At the r2SCAN+rVV10 level, a H_Se center in cadmoselite (cadmium(II) selenide) shows a nearest-neighbour H–Cd distance, charge state +1 of 1.91 Å and an off-center displacement of H (charge state +1) of 0.83 Å.